ωB97M-V//ωB97X-D3(BJ) predicts that gaseous NiCl2(NH3) (name: amminedichloronickel) (remark: not checked against measurements; a ground state's spin is unsure; spin-contaminated) has an adiabatic ionization energy of 9.88 eV.
ωB97M-V//ωB97X-D3(BJ) predicts that the gas-phase dissociation BMeBr⁻ → BMe + Br⁻ (remark: not checked against measurements) has a dissociation energy at 0 K of 0.76 eV.
PBEsol + Boltzmann transport with a constant mean free path predicts that Hf5NiSb3 (hafnium nickel antimonide) (P6_3/mcm) (r2SCAN structure) (remark: the same calculation in r2SCAN missed its lab check; the mean Hall coefficient's sign depends on the scattering that is assumed; so anisotropic that a polycrystal's value can lie far from the mean) has an ordinary weak-field Hall coefficient at 295 K (negative if electron-like) (field along a) of 3.94 ×10⁻¹⁰ m³/C, an ordinary weak-field Hall coefficient at 295 K (negative if electron-like) (field along c) of -0.925 ×10⁻¹⁰ m³/C and an ordinary weak-field Hall coefficient at 295 K (negative if electron-like) (averaged over directions) of 2.32 ×10⁻¹⁰ m³/C.
DFT-HSE06 gives regular O atom near the a-SiO2/a-InGaZnO4 interface (3.3 Å into the amorphous InGaZnO4 from interface 1, total charge +1, reaction: O-H → H on another O, sought towards the channel's middle) (remark: one path at one site in one model; may include a change elsewhere in the stack; the products have a lower arrangement; not checked against measurements) a reverse barrier of 0.46 eV and a reaction energy (final less initial state) of -0.12 eV.